triclinic Mg2AsI6Br (space group P-1, no. 2), (001) surface plane by r²SCAN → ionization potential (IP) 6.62 eV
hexagonal Sc2SbTe (space group P63/mmc, no. 194), spin-orbit: if heavy by the Boltzmann equation for a metal (on r2SCAN's electron-phonon coupling, with PBEsol's spin-orbit correction) → phonon contribution to the electrical resistivity at 300 K 34.37 μΩ cm, phonon-limited resistivity at 300 K along the most conductive direction (r2SCAN, with any spin-orbit correction) 27.13 μΩ cm, resistivity along the most resistive direction divided by that along the least resistive (r²SCAN, any spin-orbit correction included) 2.71, conduction-electron mean free path at 300 K calculated with r2SCAN plus any correction for spin-orbit interaction 6.1 nm, τ_Drude (300 K, r2SCAN, SOC-corrected where applicable) 14.1 fs, r2SCAN resistivity of a square wire of width 8 nm at 300 K, including any spin-orbit correction 41.7 μΩ cm
rhombohedral LaAgOTe (space group R-3m, no. 166) by r²SCAN → ΔEf -1.99 eV per atom
tetragonal Sr2LaY2Se4I2 (space group I4mm, no. 107) by r2SCAN+rVV10 → volumetric mass density 5.24 g/cm³, energy relative to competing phases 106 meV per atom, atomisation energy per atom 4.79 eV per atom, electronic density of states at the Fermi level N(EF) 0.33 per eV per atom
orthorhombic ordered SnTe0.5S0.5 (space group Pmn21, no. 31) by HSE → computed band-gap energy 0.88 eV
C14 Laves phase ScTc2 by linear response in r2SCAN → total EPC strength 1.69
hexagonal Na2Ba2O (space group P63/mmc, no. 194), (0001) surface plane by r²SCAN → specific surface energy 0.26 J m-2
hexagonal Mg3GaO2 (space group P63/mmc, no. 194) by r²SCAN → ΔEf -1.92 eV per atom
rhombohedral HfTaCoNiSi2 (space group R3m, no. 160), temperature: 300 by r²SCAN → lattice thermal conductivity along the most conductive direction at 300 K (BTE, r2SCAN) 23.72 W m-1 K-1, isotropic average of the lattice thermal conductivity tensor at 300 K without isotopic disorder (phonon Boltzmann equation, r2SCAN meta-GGA) 23.65 W m-1 K-1, Γ_4ph/Γ_total of heat-carrying phonons at 300 K (r2SCAN, BTE) 2.4 %, cutoff MFP giving half of the total lattice thermal conductivity at 300 K by the BTE with the r2SCAN meta-GGA 216.6 nm, κ_lat along the a axis at 300 K from the phonon Boltzmann equation in r2SCAN 23.72 W m-1 K-1, BTE-calculated b-direction phonon thermal conductivity κph at 300 K in r2SCAN 23.72 W m-1 K-1
Fe2Pd (space group Immm), (103) surface by r²SCAN → work function 4.45 eV
chalcopyrite GaSb0.5As0.5 by strained cells' levels (r2SCAN, without spin-orbit coupling) → hole deformation potential 2.0 eV
monoclinic HgBe3Te4 (space group C2, no. 5) by HSEsol → ΔEf -0.42 eV per atom
cubic Lu2HgS4 (space group Fd-3m, no. 227), gap: HSE06, wavelength: 589, thickness: 500 by r²SCAN → computed Kane energy parameter of the lowest vertical band-to-band transition 2.71 eV
ScTi(BO3)2 (space group P2/c), (100) surface by r²SCAN → specific surface energy 0.96 J m-2
orthorhombic BaCu2O4 (space group Pnma, no. 62), temperature: 300 by r2SCAN+U → lattice thermal conductivity along the most conductive direction at 300 K (BTE, r2SCAN+U) 21.46 W m-1 K-1, average lattice thermal conductivity of the isotopically pure crystal at 300 K (BTE, r2SCAN+U) 9.07 W m-1 K-1, four-phonon contribution to the total scattering rate of heat-carrying phonons at 300 K (BTE, r2SCAN+U) 10.9 %, mean free path at which the normalized cumulative κph reaches 0.5 at 300 K in r²SCAN+U BTE calculations 11.9 nm, lattice thermal conductivity along the a axis at 300 K from the Boltzmann transport equation with r2SCAN+U 1.92 W m-1 K-1, lattice contribution to the thermal conductivity along b at 300 K (Peierls–Boltzmann equation, r2SCAN with a Hubbard U correction) 21.46 W m-1 K-1
Ti2TlC (space group P4/nmm) by r²SCAN → volumetric mass density 8.10 g/cm³, energy relative to competing phases 260 meV per atom, atomisation energy per atom 5.18 eV per atom, electronic density of states at the Fermi level N(EF) 0.46 per eV per atom [lab value: Ti2TlC (P63/mmc): density = 8.63 g/cm³ (theoretical density from lattice parameters)]